Q: What does GGA-PBE give for Nb2WMo2 (#166)?
A: The density of states within about 0.2 eV of the Fermi energy is 0.525 states/eV per atom.

Q: What does GGA-PBE give for B20 NiSi?
A: The density of states within about 0.2 eV of the Fermi energy is 0.344 states/eV per atom.

Q: What does GGA-PBE give for PtSSe (#164) (remark: doubtful)?
A: The density of states within about 0.2 eV of the Fermi energy is 0.155 states/eV per atom.

Task: estimate the GGA-PBEsol result for LuNi4As2(001) (#136) (film thickness 3.7 Å).
Answer: density of states within about 0.2 eV of the Fermi energy 0.816 states/eV per atom

Task: estimate the PBE+D3(BJ) result for a nanosheet of Fe2AsCl (#99) (1-layer).
Answer: density of states within about 0.2 eV of the Fermi energy 0.410 states/eV per atom, electron spin polarization in an energy window around EF 43.35 % and largest on-site spin moment 2.344 μ_B

Q: What does vdW-DF2 give for TaWN2 (#156)?
A: The density of states within about 0.2 eV of the Fermi energy is 0.740 states/eV per atom and the Fermi velocity averaged over the Fermi surface is 2.784 10⁵ m/s.

Q: What does GGA-PBE give for Ti (#225)?
A: The density of states within about 0.2 eV of the Fermi energy is 1.734 states/eV per atom and the Fermi velocity averaged over the Fermi surface is 3.355 10⁵ m/s.

Task: estimate the GGA-PBE result for LaCu2Ge2 (#139).
Answer: density of states within about 0.2 eV of the Fermi energy 0.268 states/eV per atom

Q: What does GGA-PBEsol give for rock-salt ZrN(001) (film thickness 13.7 Å)?
A: The density of states within about 0.2 eV of the Fermi energy is 0.297 states/eV per atom.

Q: What does PW91 give for RuAuGe2 (#31)?
A: The density of states within about 0.2 eV of the Fermi energy is 0.329 states/eV per atom.

Q: What does GGA-PBEsol give for Co2Cu (#10)?
A: The density of states within about 0.2 eV of the Fermi energy is 1.105 states/eV per atom, the electron spin polarization in an energy window around EF is -70.33 % and the largest on-site spin moment is 1.673 μ_B.

Q: What does GGA-PBE give for LaPd2In(10-10) (#194) (film thickness 8.0 Å)?
A: The density of states within about 0.2 eV of the Fermi energy is 0.667 states/eV per atom.